DFT results

Calculations on La6Ni4N6Sb3P (Amm2) with r2SCAN+rVV10 (remark: doubtful: it includes the strain energy of another functional's geometry) yield an energy relative to the composition-weighted average of La3Ni2N3P2 and La3Ni2N3Sb2 in their I4/mmm forms of 1.615 meV atom⁻¹.